## reaction Ru(cymene)(chd)* → Ru(chd)* + cymene* on Ru(10-15) precovered with 5.9 O per nm², 1.69 nm² cell, chd: 1,3-cyclohexadiene, cymene: p-cymene
r²SCAN+rVV10//rev-vdW-DF2 results
remark: the same calculation in rev-vdW-DF2 missed its lab check on clean surfaces' barriers; the layer rearranges into a higher form than its reference, and a lower one may exist; an adsorbate's ring lies on the surface, and has nearly left its metal; an adsorbed state may be short-lived; it may split as it lands; the barrier may be far too high, as the path may not begin at the reactant's lowest pose; the search may have missed a lower arrangement of the layer; the path may rise further; only an estimate, as no saddle converged
forward barrier E$_a$,fwd, referenced to the adsorbed reactant: 0.88 eV